Computed values

Q: What does SevenNet-0 (machine-learned potential) give for platinum iridium cobalt silicide (PtIr₂CoSi₄) (space group Pm, No. 6) (remark: without LO-TO splitting)?
A: The highest-frequency Γ mode without LO–TO splitting is 388 cm^-1.

Task: estimate the PET-MAD-S 1.6 (machine-learned potential) result for tantalum niobium phosphide (TaNbP₂) (space group Imm2, No. 44) (remark: without LO-TO splitting).
Answer: highest-frequency Γ mode without LO–TO splitting 367 cm^-1

Q: What does GGA-PBEsol give for GeSi₂ (space group C2/m, No. 12) (+3% biaxial strain in the (001) plane) (remark: without LO-TO splitting)?
A: The highest-frequency Γ mode without LO–TO splitting is 473 cm^-1.

Q: What does MACE-MPA-0 (machine-learned potential) give for a sheet of Al2SeS (-2% biaxial strain in its plane) (remark: without LO-TO splitting)?
A: The highest-frequency Γ mode without LO–TO splitting is 433 cm^-1.

Task: estimate the PET-OMat-S (machine-learned potential) result for Ti2NbCo2Al3 (space group Pmm2) (remark: without LO-TO splitting).
Answer: highest-frequency Γ mode without LO–TO splitting 345 cm^-1

Task: estimate the GGA-PBEsol result for hexagonal Na3P (space group P63/mmc) (remark: without LO-TO splitting).
Answer: highest-frequency Γ mode without LO–TO splitting 234 cm^-1

Q: What does GGA-PBE give for hcp Li (space group P63/mmc) (remark: without LO-TO splitting)?
A: The highest-frequency Γ mode without LO–TO splitting is 300 cm^-1.

Q: What does GGA-PBEsol give for a nanosheet of lead selenide (PbSe) (-1% biaxial strain in its plane) (remark: without LO-TO splitting)?
A: The highest-frequency Γ mode without LO–TO splitting is 168 cm^-1.